Simulation summary

Calculations on BiFeWO6 (space group Pna21) with r2SCAN+U yield a volume of 12.3 Å³/atom.
With r²SCAN, we obtain for HfOSe (space group No. 198) a volume of 16.3 Å³/atom.